DFT results

gas-phase reaction BiCl2(NCO) → BiCl2 + NCO by PBE0-D3(BJ) → Bi-N distance to the leaving ligand in the reactant 2.116 Å, total Wiberg-Mayer bond order to the leaving ligand 0.73, relaxed force constant of the bond that breaks 225 N/m, Bader charge on the leaving ligand in the reactant -0.58 e, electronic dissociation energy to unrelaxed fragments 315 kJ/mol